Computed values

elementary step SiH₂I₂* → SiH₂I* + I* on the Si termination of tetragonal MoSi₂(112) at 14.5 nm⁻² F precoverage, slab area 1.24 × 10⁻¹⁴ cm² per cell by rev-vdW-DF2 (remark: this method missed its lab check on clean surfaces' barriers; the layer has a lower arrangement that the search missed; the surface itself rearranges; the layer rearranges into a higher form than its reference, and a lower one may exist; may include a further rebuilding of the surface; only an estimate, as no saddle converged) -> apparent activation barrier, referenced to the gas-phase reactant 4.25 eV, ΔEa,app (covered − clean), with gas-phase reference states 4.70 eV
the reaction SiH3Cl* → SiH3* + Cl* on Si-terminated PtSi(011) (axes b < a < c) precovered with 6.3 Cl per nm², 1.58 nm² cell by RPBE//rev-vdW-DF2 (remark: the surface itself rearranges) -> apparent activation barrier, referenced to the gas-phase reactant 3.04 eV, ΔEa,app (covered − clean), with gas-phase reference states 2.16 eV
elementary step SiH₃N(CH₃)₂* → SiH₂N(CH₃)₂* + H* on the Cp-precovered (4.0 per nm²) Si-terminated CoSi₂(111) surface, slab area 1.49 × 10⁻¹⁴ cm² per cell by optB88-vdW//rev-vdW-DF2 (remark: the same calculation in rev-vdW-DF2 missed its lab check on clean surfaces' barriers; the layer has a lower arrangement that the search missed; the saddle has no imaginary mode on a rigid slab; the layer rearranges into a higher form than its reference, and a lower one may exist) -> apparent activation barrier, referenced to the gas-phase reactant 0.61 eV
reaction AlH3(N(CH3)3)* → AlH2(N(CH3)3)* + H* on Mo(110) precovered with 3.6 N(CH3)2 per nm², slab area 1.12 × 10⁻¹⁴ cm² per cell by rev-vdW-DF2 (remark: this method missed its lab check on clean surfaces' barriers; the layer rearranges into a higher form than its reference, and a lower one may exist) -> apparent activation barrier, referenced to the gas-phase reactant -2.21 eV, ΔEa,app (covered − clean), with gas-phase reference states 1.25 eV
reaction CuI* → Cu* + I* on Al-terminated θ-CuAl2(001) precovered with 6.8 I per nm², slab area 1.46 × 10⁻¹⁴ cm² per cell by RPBE//rev-vdW-DF2 (remark: the saddle has no imaginary mode on a rigid slab; the surface itself rearranges; the saddle is mainly another motion than the bond's breaking; a reactant or product has no intact minimum) -> apparent activation barrier, referenced to the gas-phase reactant -0.83 eV, ΔEa,app (covered − clean), with gas-phase reference states 1.29 eV
the reaction Ni(iPr-dad)2* → Ni(CH3CH(CH3)NCHCHNC(CH3)CH3)(iPr-dad)* + H* on Ni/Si-terminated NiSi(111) precovered with 1.3 N(CH3)2 per nm², 1.54 nm² cell, iPr-dad: 1,4-diisopropyl-1,4-diazabutadiene by r2SCAN+rVV10//rev-vdW-DF2 (remark: the same calculation in rev-vdW-DF2 missed its lab check on clean surfaces' barriers; any barrier to entering the layer is left out) -> apparent activation barrier, referenced to the gas-phase reactant -1.19 eV
the reaction HCOOH* → CHOH* + O* on Rh(211) precovered with 1.7 acac per nm², 1.78 nm² cell, acac: acetylacetonate by RPBE//rev-vdW-DF2 (remark: any barrier to entering the layer is left out) -> apparent activation barrier, referenced to the gas-phase reactant 0.90 eV
surface reaction SiF₄_ads → SiF₃_ads + F_ads on single-crystal Pt(111) by RPBE//rev-vdW-DF2 -> apparent activation barrier, referenced to the gas-phase reactant 1.67 eV
the reaction WO2Cl2* → WOCl2* + O* on Si-terminated tetragonal WSi2(112) precovered with 4.0 N(CH3)2 per nm², 1.24 nm² cell by optB88-vdW//rev-vdW-DF2 (remark: the same calculation in rev-vdW-DF2 missed its lab check on clean surfaces' barriers; the surface itself rearranges; the layer rearranges into a higher form than its reference, and a lower one may exist; any barrier to entering the layer is left out) -> apparent activation barrier, referenced to the gas-phase reactant -0.75 eV
reaction HCOOH* → HCO* + OH* on Ru(0001) precovered with 1.3 hfac per nm², 1.59 nm² cell, hfac: hexafluoroacetylacetonate by r2SCAN+rVV10//rev-vdW-DF2 (remark: the same calculation in rev-vdW-DF2 missed its lab check on clean surfaces' barriers; any barrier to entering the layer is left out) -> apparent activation barrier, referenced to the gas-phase reactant -0.93 eV
elementary step Si₃H₈* → SiH₃SiH₂* + SiH₃* over the Si termination of Mo₃Si(110) in the presence of preadsorbed fluorine (14.8 atoms/nm²), slab area 1.35 × 10⁻¹⁴ cm² per cell by rev-vdW-DF2 (remark: this method missed its lab check on clean surfaces' barriers; the layer has a lower arrangement that the search missed; the surface itself rearranges; counts from the reactant's rearranged layer; the top may be too high, as its layer is in a higher form than the reactant's; may include a further rebuilding of the surface; the barrier may be too low, as DFT didn't follow the whole path; an earlier saddle may be higher) -> apparent activation barrier, referenced to the gas-phase reactant 2.64 eV
elementary step SiH₄* ⟶ SiH₃* + H* on an Ir(211) surface precovered with hexafluoroacetylacetonate at 1.6 nm⁻², 1.82 nm² cell, hfac: hexafluoroacetylacetonate by optB88-vdW//rev-vdW-DF2 (remark: the same calculation in rev-vdW-DF2 missed its lab check on clean surfaces' barriers; the saddle is mainly another motion than the bond's breaking; a reactant or product has no intact minimum) -> apparent activation barrier, referenced to the gas-phase reactant -0.07 eV
the reaction SiF2I2* → SiFI2* + F* on Si-terminated Mo5Si3(110) by RPBE//rev-vdW-DF2 (remark: the path may rise further; only an estimate, as no saddle converged; the top lies below the separated reactants or products) -> apparent activation barrier, referenced to the gas-phase reactant 0.47 eV
Cl loss from SiH₂Cl₂* to give SiH₂Cl* and Cl* on the Si-terminated (101̄2) facet of NbSi₂ already carrying 16.9 Nb adatoms per nm², slab area 1.53 × 10⁻¹⁴ cm² per cell by optB88-vdW//rev-vdW-DF2 (remark: the same calculation in rev-vdW-DF2 missed its lab check on clean surfaces' barriers; the layer has a lower arrangement that the search missed; the surface itself rearranges; the layer is metastable; further bonds break past the saddle) -> apparent activation barrier, referenced to the gas-phase reactant -3.08 eV
reaction Sc(N(CH3)2)3* → Sc(N(CH3)2)2* + N(CH3)2* on Al/Sc-terminated Al3Sc(111) precovered with 3.4 CH3CH(CH2)CH3 per nm², slab area 2.03 × 10⁻¹⁴ cm² per cell by RPBE//rev-vdW-DF2 (remark: the saddle has no imaginary mode on a rigid slab) -> apparent activation barrier, referenced to the gas-phase reactant 4.42 eV
dissociation of SiH₃CH₃* into SiH₂CH₃* and H* on the Si-terminated C54 TiSi₂(111) surface precovered with 15.4 F atoms/nm², slab area 1.36 × 10⁻¹⁴ cm² per cell by RPBE//rev-vdW-DF2 (remark: the layer has a lower arrangement that the search missed; the surface itself rearranges; counts from the reactant's rearranged layer; the top may be too high, as its layer is in a higher form than the reactant's; may include a further rebuilding of the surface) -> apparent activation barrier, referenced to the gas-phase reactant 3.06 eV